First-principles data

Compound	Case	Functional	Remark	Site-averaged aluminum effective coordination number	Average length of the bonds formed by aluminum [Å]	Mean Bader charge qB of aluminum [e]	Shortest Al–Al distance [Å]	Minimum distance between Al and the oxygen vacancy [Å]	Mean bond-vector change far from the dopant atoms [Å]
free-standing slab model of the anatase (I41/amd) TiO₂ (101) surface containing 6 cation layers	2×1 cell with bare faces: 2 Al substituted for Ti, 1 V_O, 39 Å² cell, dopant layer = 2nd cation layer from the surface	r2SCAN+rVV10	not checked against measurements	4.9	1.818	2.50	3.37	2.11	0.02